DFT results

Task: estimate the PET-MAD-S 1.6 (machine-learned potential) result for Na2Li2CaP2 [R-3m].
Answer: average volume per atom 19.5 Å³ per atom

Task: estimate the GGA-PBEsol result for N2TiVW2 [Imm2].
Answer: polycrystalline longitudinal sound velocity 6.473 km/s, polycrystalline shear wave velocity 3.640 km/s and Debye temperature from elastic wave velocities 537.1 K